DFT results

r²SCAN+rVV10 run on amorphous hydrogenated carbon (a-C:H) containing 36 at.% hydrogen (C₉₆H₅₄ model), reaction C=C + H2O → C(OH)-CH of one molecule with one C=C bond, at one 1.33 Å bond picked as typical, with the attacked C bonded to 3 C, and the double bond's other C to 3 C at angles of 108° and 125° to the bond, at the transition state (remark: the glass is a bond-switching model; the highest of 2 saddles) finished: Bader charge on C at the site of attack = 0.02 e, Bader charge of the double bond's other C = -0.03 e, net Bader charge on the reacting molecule's O = -1.15 e, atoms-in-molecules (AIM) net charge of the transferred hydrogen = 0.14 e